We ran rev-vdW-DF2 on TiSn₂S₃Se₃ [R3] and found that its V/N is 23.7 Å^3/atom.